Simulation summary

LuScSe₂O₆F₂ [Pm, No. 6]; HSE; mean distance from Sc to its 7 nearest neighbours: 2.185 Å; mean distance from Lu to its 7 nearest neighbours: 2.224 Å